First-principles data

Compound & Case & Theory & Remark & Isotropic static electronic polarizability [Å^3] \\
\hline
gaseous Pd(hfac)2 & name: bis(hexafluoroacetylacetonato)palladium & ωB97M-V without VV10//ωB97X-D3(BJ) & not checked against measurements & 27.6 \\